Mg3ZnF8 (#71), V_F^× center (site 1 of 3), 36-atom cell, from the pure elements by RPBE (remark: doubtful: it includes the strain energy of another functional's geometry) -> defect formation enthalpy ΔHf 6.57 eV
InAlSb2 (#122), In_Sb^× center, 32-atom cell, from the pure elements by PBE+D3(BJ) (remark: doubtful) -> defect formation enthalpy ΔHf 1.46 eV
MgPbI4 (#164), V_I^× center (next to 3 Pb), 24-atom cell, from the pure elements by PBE+D3(BJ) -> defect formation enthalpy ΔHf 2.48 eV
delafossite ScCuO2 (R-3m), neutral Cu interstitial, 28-atom cell, from the pure elements by GGA-PBEsol -> defect formation enthalpy ΔHf 2.96 eV
In3GaP3Sb (Pm), neutral In interstitial, 32-atom cell, from the pure elements by GGA-PBEsol -> defect formation enthalpy ΔHf 2.29 eV
Co3ZnSi5 (#156), Co_Zn^× center, 36-atom cell, from the pure elements by AM05 (remark: doubtful: it includes the strain energy of another functional's geometry) -> defect formation enthalpy ΔHf 0.12 eV
Tl3NbS2Se2 (#42), V_S^× center, 32-atom cell, from the pure elements by GGA-PBE -> defect formation enthalpy ΔHf 3.65 eV
MgZnSe2 (#166), V_Mg^× center, 28-atom cell, from the pure elements by GGA-PBE (remark: doubtful: it includes the strain energy of another functional's geometry) -> defect formation enthalpy ΔHf 3.29 eV
HfMoN2 (#187), V_Hf^× center, 32-atom cell, from the pure elements by PET-OMAD-S (machine-learned potential) -> defect formation enthalpy ΔHf 3.20 eV
ZrTiS4 (P-3m1), neutral Zr vacancy, 24-atom cell, from the pure elements by optB86b-vdW (remark: doubtful: it includes the strain energy of another functional's geometry) -> defect formation enthalpy ΔHf 8.69 eV
HfTaNbC3 (I4mm), neutral Hf-on-Nb antisite, 30-atom cell, from the pure elements by LDA (remark: doubtful: it includes the strain energy of another functional's geometry) -> defect formation enthalpy ΔHf -1.15 eV
Cu6SeS5 (#156), V_Cu^× center (site 6 of 6), 36-atom cell, from the pure elements by GGA-PBE -> defect formation enthalpy ΔHf 0.81 eV
HfTiO4 (#4), V_Ti^× center, 24-atom cell, from the pure elements by LDA (remark: doubtful: it includes the strain energy of another functional's geometry) -> defect formation enthalpy ΔHf 15.44 eV
VMo3N4 (#164), v_Mo^× center (site 1 of 2), 32-atom cell, from the pure elements by r²SCAN -> defect formation enthalpy ΔHf 1.77 eV
InAlO3 (P63/mmc), neutral O interstitial, 30-atom cell, from the pure elements by GGA-PBEsol -> defect formation enthalpy ΔHf 1.99 eV
TaSnS4 (P-3m1), neutral Sn-on-S antisite (next to 3 Ta), 24-atom cell, from the pure elements by PBE+D3(BJ) -> defect formation enthalpy ΔHf 2.49 eV